Calculated properties

Task: estimate the r2SCAN+rVV10 result for tetragonal ordered MgTe0.8S0.2 [I-4] (temperature: 300).
Answer: c-axis phonon thermal conductivity κph at T = 300 K (Boltzmann transport equation, r²SCAN meta-GGA) 7.03 W/mK

Task: estimate the r²SCAN result for monoclinic ordered MgGe0.5Si0.5N2 [Pc] (temperature: 300).
Answer: c-axis phonon thermal conductivity κph at T = 300 K (Boltzmann transport equation, r²SCAN meta-GGA) 58.28 W/mK

Task: estimate the r²SCAN result for tetragonal ordered Mg0.75Zn0.25Te [I-42m] (temperature: 300).
Answer: c-axis phonon thermal conductivity κph at T = 300 K (Boltzmann transport equation, r²SCAN meta-GGA) 11.90 W/mK

Q: What does r²SCAN give for Mg3TeSe2 [Cmc21] (temperature: 300)?
A: The c-axis phonon thermal conductivity κph at T = 300 K (Boltzmann transport equation, r²SCAN meta-GGA) is 11.02 W/mK.